According to r2SCAN, a Ga atom (bonded to 4 O; 3.52 Å from the defect) at interstitial H (charge -1; as a hydroxyl; nearest metals Zn at 2.5 Å, In at 2.7 Å, Ga at 2.8 Å, In at 2.8 Å and In at 3.0 Å) in non-crystalline In–Ga–Zn oxide with [In]:[Ga]:[Zn] = 1:3:2 (remark: such values missed their lab check; a learned potential made the glass; metals trap two of the electrons, and in HSE06 such forms are almost never as stable as charge +1; includes a lasting rearrangement of the glass) has a quadrupole interaction constant C_Q of the ⁷¹Ga nucleus of -11.0 MHz and a ηQ of 0.35. At the r2SCAN level, a Ga atom (bonded to 4 O; 2.96 Å from the defect) at an O vacancy holding one H (charge +1; as H on metal; the missing O was bonded to 2 In and 1 Ga; nearest metals In at 2.0 Å, Ga at 2.0 Å, In at 2.1 Å, Ga at 3.0 Å and In at 3.5 Å) in amorphous InGaZnO4 of low density (5.24 g/cm³) (remark: such values missed their lab check; a learned potential made the glass) shows a quadrupole interaction constant C_Q of the ⁷¹Ga nucleus of 15.7 MHz and a ηQ of 0.22.